Relaxed structures from a DFT study of Ir on Si's site at the 30° Shockley partial in Si (Fd-3m)

They can include metastable forms and reference structures, such as a clean host or a free molecule. Learned potentials proposed many of the starting structures, and made any amorphous part.

The defect in the dipole's cell (IrSi575, charge +1), relaxed in r2SCAN:
576
Lattice="20.5541 -18.8822 0.9265 19.5229 18.8822 -0.7957 0 0 15.3992" pbc="T T T"
Si 11.987 9.029 -0.322
Si 27.573 9.81 -0.252
Si 16.498 5.89 -0.151
Si 25.39 6.664 -0.153
Si 25.364 9.013 -0.175
Si 14.227 9.81 -0.213
Si 14.25 12.179 -0.204
Si 16.55 3.533 -0.079
Si 23.178 5.88 -0.111
Si 18.724 6.669 -0.119
Si 18.703 9.026 -0.143
Si 20.928 9.806 -0.135
Si 20.935 12.164 -0.115
Si 23.155 12.948 -0.136
Si 16.491 12.954 -0.135
Si 16.549 15.316 -0.072
Si 23.188 15.304 -0.077
Si 21.028 2.741 -0.03
Si 23.239 3.527 -0.045
Si 18.791 16.106 -0.039
Si 12.375 -0.412 0.141
Si 18.924 -0.395 0.094
Si 25.741 -0.381 0.111
Si 14.548 0.389 0.073
Si 21.133 0.388 0.085
Si 27.998 0.427 0.09
Si 19.052 -2.748 0.186
Si 12.42 -2.78 0.266
Si 25.786 -2.732 0.277
Si 28.084 -6.659 0.406
Si 10.286 -6.037 0.436
Si 10.281 -3.728 0.434
Si 30.319 -3.445 0.447
Si 30.314 -5.836 0.505
Si 8.049 -6.737 0.558
Si 5.872 -2.776 0.665
Si 32.595 -2.737 0.718
Si 5.942 -0.394 0.838
Si 32.762 -0.373 0.948
Si 3.776 0.41 0.924
Si 39.524 -0.407 1.048
Si 37.327 0.409 1.083
Si 4.059 2.763 1.151
Si 6.328 3.529 1.235
Si 6.373 5.894 1.314
Si 33.111 3.579 1.42
Si 33.13 5.927 1.477
Si 8.623 6.646 1.516
Si 28.717 6.685 1.628
Si 28.696 9.031 1.642
Si 10.87 9.838 1.576
Si 9.178 -0.625 1.711
Si 10.947 2.693 1.678
Si 13.133 5.88 1.679
Si 15.352 9.033 1.727
Si 31.018 2.544 1.779
Si 13.171 3.516 1.763
Si 26.574 3.529 1.825
Si 19.843 5.882 1.815
Si 26.515 5.882 1.759
Si 15.364 6.67 1.757
Si 22.062 6.662 1.811
Si 22.037 9.016 1.788
Si 17.584 9.812 1.776
Si 24.254 9.796 1.755
Si 24.252 12.146 1.771
Si 17.599 12.173 1.795
Si 19.83 12.954 1.816
Si 17.682 2.745 1.869
Si 24.369 2.741 1.88
Si 19.901 3.527 1.88
Si 19.879 15.311 1.881
Si 22.105 16.105 1.87
Si 15.598 -0.399 2.045
Si 22.293 -0.398 2
Si 11.24 0.366 2.037
Si 17.805 0.392 2.012
Si 24.508 0.389 1.977
Si 17.966 -16.105 2.075
Si 20.192 -15.312 2.061
Si 20.244 -12.952 2.142
Si 20.183 -3.532 2.119
Si 15.725 -2.753 2.13
Si 22.403 -2.751 2.129
Si 29.168 -0.215 2.138
Si 15.819 -12.165 2.196
Si 22.474 -12.168 2.161
Si 15.82 -9.812 2.227
Si 22.494 -9.805 2.194
Si 18.037 -9.024 2.189
Si 24.73 -9.023 2.244
Si 18.016 -6.67 2.179
Si 24.728 -6.653 2.227
Si 13.569 -5.907 2.242
Si 20.235 -5.887 2.171
Si 13.526 -3.553 2.192
Si 26.953 -3.472 2.235
Si 11.387 -9.069 2.349
Si 26.966 -5.854 2.307
Si 9.165 -2.885 2.324
Si 29.205 -2.625 2.332
Si 29.195 -9.854 2.401
Si 11.374 -6.73 2.37
Si 31.434 -6.661 2.46
Si 6.942 -5.963 2.499
Si 6.958 -3.623 2.54
Si 33.677 -5.895 2.626
Si 33.717 -3.519 2.676
Si 7.246 0.365 2.687
Ir 31.395 0.386 2.66
Si 35.976 -2.768 2.773
Si 2.704 -0.408 2.841
Si 36.14 -0.404 2.946
Si 0.511 0.404 2.883
Si 33.972 0.537 3.001
Si 7.473 2.705 3.144
Si 34.228 2.848 3.322
Si 32.025 6.708 3.418
Si 9.745 3.431 3.534
Si 29.832 3.62 3.546
Si 9.749 5.823 3.475
Si 29.809 5.953 3.546
Si 11.987 9.03 3.528
Si 11.985 6.648 3.576
Si 14.222 9.823 3.635
Si 27.586 9.799 3.588
Si 14.238 12.199 3.645
Si 14.318 2.736 3.729
Si 16.493 5.885 3.698
Si 23.186 5.88 3.734
Si 18.72 6.666 3.73
Si 25.398 6.669 3.686
Si 18.704 9.025 3.704
Si 25.37 9.019 3.669
Si 20.929 9.807 3.713
Si 20.941 12.165 3.731
Si 23.165 12.948 3.71
Si 16.481 12.965 3.714
Si 21.032 2.742 3.814
Si 27.665 2.757 3.77
Si 16.544 3.527 3.771
Si 23.242 3.526 3.796
Si 16.527 15.33 3.78
Si 23.21 15.306 3.767
Si 18.77 16.111 3.811
Si 18.96 -0.394 3.928
Si 21.167 0.389 3.915
Si 27.733 0.395 3.9
Si 21.272 -16.113 3.98
Si 16.91 -15.277 4.027
Si 23.514 -15.32 4.009
Si 19.059 -2.748 4.033
Si 12.225 -0.429 4.046
Si 25.548 -0.399 3.954
Si 14.439 0.386 3.952
Si 23.573 -12.96 4.088
Si 16.929 -12.93 4.107
Si 19.146 -12.154 4.076
Si 19.151 -9.801 4.111
Si 21.375 -9.023 4.116
Si 21.355 -6.668 4.104
Si 16.902 -5.891 4.105
Si 23.581 -5.892 4.135
Si 16.849 -3.538 4.055
Si 23.533 -3.536 4.074
Si 12.414 -2.775 4.122
Si 25.756 -2.744 4.12
Si 25.816 -12.187 4.156
Si 12.507 -9.84 4.243
Si 25.841 -9.819 4.182
Si 14.711 -9.031 4.161
Si 14.692 -6.681 4.154
Si 28.08 -9.041 4.299
Si 28.086 -6.662 4.257
Si 10.244 -5.918 4.29
Si 10.223 -3.556 4.295
Si 30.329 -3.467 4.298
Si 8.047 -6.735 4.405
Si 30.322 -5.851 4.358
Si 5.915 -2.797 4.506
Si 32.597 -2.733 4.6
Si 6.123 -0.434 4.625
Si 3.914 0.391 4.726
Si 32.828 -0.376 4.851
Si 39.433 -0.4 4.9
Si 37.215 0.413 4.939
Si 30.72 0.66 4.982
Si 4.079 2.755 4.989
Si 6.343 3.519 5.069
Si 6.382 5.887 5.155
Si 33.109 3.637 5.261
Si 33.129 5.969 5.332
Si 8.628 6.645 5.361
Si 10.871 9.838 5.428
Si 10.922 2.679 5.543
Si 30.901 2.903 5.494
Si 13.125 5.869 5.532
Si 28.707 6.693 5.506
Si 28.694 9.036 5.502
Si 13.159 3.501 5.617
Si 26.502 5.899 5.614
Si 15.359 6.664 5.604
Si 15.35 9.03 5.57
Si 22.038 9.015 5.635
Si 17.584 9.809 5.621
Si 24.254 9.793 5.603
Si 24.249 12.142 5.624
Si 17.602 12.171 5.635
Si 17.687 2.746 5.714
Si 24.347 2.745 5.736
Si 19.904 3.527 5.726
Si 26.543 3.55 5.676
Si 19.846 5.882 5.662
Si 22.064 6.662 5.656
Si 19.833 12.954 5.659
Si 19.884 15.314 5.717
Si 22.113 16.106 5.706
Si 17.831 0.393 5.833
Si 17.947 -16.112 5.94
Si 20.178 -15.317 5.918
Si 15.633 -0.399 5.851
Si 22.251 -0.4 5.874
Si 28.865 -0.4 5.865
Si 24.447 0.393 5.865
Si 20.231 -12.958 5.996
Si 22.462 -12.174 6.014
Si 15.822 -12.146 6.046
Si 22.483 -9.815 6.045
Si 18.039 -9.019 6.041
Si 18.014 -6.667 6.034
Si 20.233 -5.887 6.024
Si 13.533 -3.556 6.04
Si 20.178 -3.533 5.971
Si 15.731 -2.753 5.972
Si 22.396 -2.752 5.981
Si 11.091 0.347 5.987
Si 15.822 -9.799 6.079
Si 24.716 -9.038 6.095
Si 24.706 -6.677 6.077
Si 13.575 -5.909 6.084
Si 26.902 -3.531 6.082
Si 11.387 -9.072 6.173
Si 11.378 -6.734 6.17
Si 26.938 -5.893 6.156
Si 29.136 -2.728 6.162
Si 29.197 -9.854 6.25
Si 31.436 -6.663 6.318
Si 9.142 -2.877 6.301
Si 6.937 -5.966 6.352
Si 6.942 -3.628 6.417
Si 33.675 -5.885 6.488
Si 33.717 -3.508 6.562
Si 35.975 -2.755 6.64
Si 2.749 -0.405 6.625
Si 7.089 0.392 6.638
Si 0.546 0.404 6.674
Si 36.072 -0.385 6.845
Si 33.843 0.469 6.947
Si 9.139 -0.623 6.954
Si 7.446 2.722 7.013
Si 34.141 2.806 7.17
Si 9.743 5.828 7.328
Si 32.021 6.73 7.283
Si 9.73 3.44 7.389
Si 29.815 5.939 7.426
Si 11.982 6.647 7.427
Si 11.989 9.026 7.377
Si 27.573 9.81 7.437
Si 29.819 3.595 7.463
Si 16.5 5.89 7.545
Si 25.386 6.671 7.543
Si 25.363 9.018 7.522
Si 14.227 9.814 7.48
Si 14.25 12.186 7.488
Si 14.333 2.736 7.577
Si 27.642 2.774 7.607
Si 16.553 3.532 7.619
Si 23.175 5.883 7.588
Si 18.727 6.668 7.578
Si 18.705 9.026 7.552
Si 20.93 9.805 7.562
Si 20.936 12.163 7.58
Si 23.157 12.947 7.56
Si 16.492 12.958 7.558
Si 16.551 15.319 7.622
Si 23.189 15.304 7.618
Si 21.021 2.742 7.668
Si 23.23 3.531 7.652
Si 18.792 16.109 7.655
Si 21.283 -16.115 7.822
Si 23.525 -15.325 7.847
Si 12.38 -0.412 7.842
Si 18.919 -0.395 7.792
Si 25.584 -0.399 7.793
Si 14.554 0.389 7.773
Si 21.125 0.389 7.782
Si 27.771 0.427 7.753
Si 16.852 -15.308 7.879
Si 23.577 -12.965 7.932
Si 19.128 -12.169 7.928
Si 16.842 -3.533 7.907
Si 23.527 -3.538 7.926
Si 19.052 -2.748 7.885
Si 16.904 -12.951 7.957
Si 25.82 -12.196 8.001
Si 19.143 -9.812 7.961
Si 25.84 -9.827 8.03
Si 14.706 -9.027 8.015
Si 21.368 -9.031 7.967
Si 14.682 -6.678 8.009
Si 21.351 -6.674 7.956
Si 16.894 -5.887 7.958
Si 23.577 -5.895 7.986
Si 12.422 -2.78 7.965
Si 25.751 -2.75 7.973
Si 12.491 -9.809 8.1
Si 28.079 -9.047 8.149
Si 28.08 -6.668 8.109
Si 10.288 -6.038 8.134
Si 10.283 -3.729 8.133
Si 30.315 -5.848 8.208
Si 30.315 -3.459 8.157
Si 8.05 -6.738 8.252
Si 5.875 -2.781 8.361
Si 32.583 -2.712 8.489
Si 5.942 -0.397 8.528
Si 3.776 0.409 8.609
Si 39.514 -0.403 8.713
Si 37.314 0.412 8.749
Si 4.061 2.761 8.847
Si 32.773 -0.365 8.907
Si 6.329 3.528 8.933
Si 6.373 5.892 9.013
Si 33.102 3.622 9.141
Si 33.13 5.959 9.184
Si 8.623 6.644 9.216
Si 28.692 6.732 9.349
Si 10.872 9.835 9.276
Si 9.177 -0.626 9.411
Si 10.948 2.692 9.377
Si 30.9 2.882 9.399
Si 13.134 5.878 9.378
Si 15.355 9.031 9.42
Si 28.685 9.064 9.351
Si 13.173 3.515 9.463
Si 26.542 3.549 9.536
Si 19.846 5.883 9.516
Si 26.501 5.901 9.465
Si 15.366 6.668 9.452
Si 22.065 6.663 9.514
Si 22.039 9.017 9.488
Si 17.587 9.81 9.471
Si 24.256 9.798 9.457
Si 24.252 12.146 9.471
Si 17.603 12.17 9.487
Si 19.833 12.953 9.511
Si 17.685 2.747 9.571
Si 24.346 2.746 9.585
Si 19.904 3.527 9.584
Si 19.885 15.311 9.574
Si 22.11 16.105 9.565
Si 15.604 -0.397 9.748
Si 22.262 -0.399 9.712
Si 28.81 -0.382 9.715
Si 11.239 0.365 9.736
Si 17.812 0.394 9.718
Si 24.459 0.393 9.7
Si 17.954 -16.112 9.777
Si 20.182 -15.316 9.757
Si 20.236 -12.959 9.841
Si 20.178 -3.533 9.821
Si 15.728 -2.751 9.832
Si 22.395 -2.752 9.833
Si 15.819 -12.151 9.9
Si 22.467 -12.177 9.859
Si 15.821 -9.802 9.928
Si 22.483 -9.818 9.894
Si 18.037 -9.022 9.89
Si 24.716 -9.041 9.943
Si 18.014 -6.669 9.88
Si 24.704 -6.68 9.927
Si 13.571 -5.902 9.943
Si 20.232 -5.888 9.873
Si 13.529 -3.549 9.893
Si 26.896 -3.531 9.935
Si 26.935 -5.894 10.007
Si 9.166 -2.887 10.023
Si 29.119 -2.711 10.017
Si 30.876 0.614 9.969
Si 29.197 -9.856 10.102
Si 11.386 -9.061 10.056
Si 11.375 -6.724 10.073
Si 31.445 -6.666 10.161
Si 6.945 -5.97 10.2
Si 6.959 -3.627 10.24
Si 33.693 -5.908 10.332
Si 33.742 -3.544 10.389
Si 7.24 0.363 10.385
Si 36.007 -2.774 10.479
Si 2.707 -0.407 10.524
Si 0.516 0.405 10.559
Si 36.282 -0.419 10.674
Si 34.124 0.397 10.735
Si 7.472 2.703 10.843
Si 34.202 2.768 10.999
Si 32.028 6.719 11.134
Si 9.744 3.43 11.233
Si 9.749 5.822 11.175
Si 11.989 9.027 11.229
Si 29.799 3.711 11.301
Si 29.792 6.019 11.274
Si 11.985 6.646 11.276
Si 14.229 9.807 11.333
Si 27.586 9.799 11.311
Si 14.253 12.174 11.341
Si 14.318 2.737 11.43
Si 16.494 5.887 11.398
Si 23.187 5.882 11.442
Si 18.721 6.667 11.43
Si 25.398 6.674 11.4
Si 18.704 9.026 11.403
Si 25.369 9.023 11.376
Si 20.929 9.808 11.413
Si 20.941 12.166 11.43
Si 16.493 12.95 11.414
Si 23.164 12.949 11.41
Si 21.035 2.744 11.523
Si 27.659 2.769 11.457
Si 16.545 3.528 11.472
Si 23.245 3.527 11.512
Si 16.552 15.309 11.476
Si 23.21 15.308 11.467
Si 18.789 16.105 11.51
Si 18.966 -0.391 11.641
Si 21.174 0.391 11.64
Si 27.711 0.404 11.623
Si 21.273 -16.114 11.675
Si 16.881 -15.306 11.726
Si 23.515 -15.321 11.704
Si 19.061 -2.746 11.738
Si 12.224 -0.428 11.746
Si 25.537 -0.397 11.662
Si 14.44 0.387 11.653
Si 16.918 -12.95 11.803
Si 23.574 -12.961 11.787
Si 19.137 -12.167 11.776
Si 19.146 -9.81 11.811
Si 21.369 -9.03 11.816
Si 21.35 -6.673 11.806
Si 16.904 -5.888 11.807
Si 23.576 -5.896 11.837
Si 16.852 -3.535 11.757
Si 23.527 -3.539 11.779
Si 12.413 -2.775 11.823
Si 25.747 -2.746 11.826
Si 25.816 -12.188 11.855
Si 25.841 -9.82 11.881
Si 14.714 -9.025 11.864
Si 14.694 -6.676 11.856
Si 12.51 -9.832 11.95
Si 28.081 -9.042 11.999
Si 28.089 -6.662 11.955
Si 10.243 -5.916 11.995
Si 30.327 -5.844 12.048
Si 10.222 -3.554 11.997
Si 30.341 -3.456 11.992
Si 8.046 -6.734 12.117
Si 5.914 -2.798 12.205
Si 32.633 -2.744 12.306
Si 6.115 -0.433 12.324
Si 3.903 0.392 12.425
Si 30.952 0.601 12.427
Si 33.016 -0.415 12.629
Si 39.508 -0.409 12.606
Si 37.328 0.405 12.643
Si 4.077 2.755 12.688
Si 6.341 3.519 12.767
Si 6.381 5.887 12.855
Si 33.137 3.605 12.952
Si 33.146 5.944 13.028
Si 30.945 2.84 13.126
Si 8.628 6.645 13.061
Si 10.87 9.841 13.126
Si 10.92 2.679 13.243
Si 13.124 5.869 13.232
Si 28.699 9.025 13.231
Si 13.157 3.501 13.317
Si 26.512 5.892 13.322
Si 15.358 6.661 13.306
Si 28.723 6.677 13.26
Si 15.352 9.026 13.274
Si 22.036 9.017 13.337
Si 17.585 9.806 13.324
Si 24.252 9.795 13.308
Si 24.247 12.144 13.327
Si 17.605 12.167 13.341
Si 17.686 2.748 13.417
Si 24.369 2.742 13.447
Si 19.904 3.529 13.431
Si 26.568 3.543 13.39
Si 19.845 5.884 13.364
Si 22.063 6.664 13.36
Si 19.835 12.952 13.362
Si 19.888 15.31 13.423
Si 22.116 16.107 13.41
Si 29.024 -0.347 13.472
Si 17.829 0.395 13.539
Si 17.964 -16.112 13.628
Si 20.187 -15.312 13.615
Si 15.632 -0.399 13.553
Si 22.289 -0.395 13.595
Si 24.502 0.392 13.604
Si 20.238 -12.954 13.693
Si 15.828 -12.151 13.744
Si 22.467 -12.169 13.712
Si 22.488 -9.81 13.744
Si 18.041 -9.02 13.741
Si 18.018 -6.667 13.735
Si 20.236 -5.885 13.726
Si 13.532 -3.556 13.741
Si 20.184 -3.53 13.675
Si 15.73 -2.753 13.673
Si 22.404 -2.749 13.689
Si 11.086 0.348 13.686
Si 15.825 -9.802 13.778
Si 24.721 -9.031 13.794
Si 24.716 -6.667 13.775
Si 13.574 -5.909 13.786
Si 26.923 -3.51 13.778
Si 29.158 -2.689 13.844
Si 11.388 -9.072 13.88
Si 11.378 -6.734 13.874
Si 26.95 -5.878 13.851
Si 29.198 -9.853 13.95
Si 31.439 -6.657 14.013
Si 9.14 -2.875 14.002
Si 6.934 -5.963 14.058
Si 6.94 -3.625 14.121
Si 33.692 -5.918 14.183
Si 33.747 -3.556 14.231
Si 36.002 -2.774 14.33
Si 2.759 -0.405 14.341
Si 7.081 0.392 14.339
Si 0.562 0.402 14.397
Si 36.223 -0.414 14.547
Si 34.043 0.424 14.597
Si 9.134 -0.621 14.653
Si 7.442 2.721 14.712
Si 34.188 2.783 14.854
Si 9.741 5.828 15.028
Si 32.034 6.706 14.975
Si 9.728 3.44 15.089
Si 29.869 5.82 15.143
Si 11.98 6.648 15.127
Si 29.944 3.422 15.212
Si 14.33 2.737 15.276
Si 27.708 2.753 15.303
Si 21.287 -16.113 15.521
Si 23.527 -15.322 15.548
Si 16.877 -15.307 15.573
Si 23.58 -12.961 15.631
Si 19.138 -12.164 15.627
Si 16.842 -3.534 15.607
Si 23.553 -3.523 15.628
Si 16.918 -12.951 15.654
Si 25.822 -12.192 15.701
Si 19.151 -9.807 15.661
Si 25.844 -9.822 15.729
Si 14.707 -9.034 15.713
Si 21.376 -9.023 15.667
Si 14.682 -6.683 15.708
Si 21.363 -6.665 15.656
Si 16.893 -5.889 15.657
Si 23.592 -5.882 15.686
Si 12.495 -9.826 15.798
Si 28.081 -9.04 15.849
